At the rVV10 level, a nanosheet of Bi₂SSeI₂ (Pm) (2-layer-thick film) shows a hole effective mass mh* harmonically averaged over directions of 1.502 m₀.
According to r²SCAN, GdAl2Si2 (P-3m1) has a density of states N(E) averaged over approximately EF ± 0.2 eV of 0.320 states/eV per atom, a spin polarisation near the Fermi level of 10.80 % and a largest local spin magnetic moment μ_spin of 6.841 Bohr magnetons.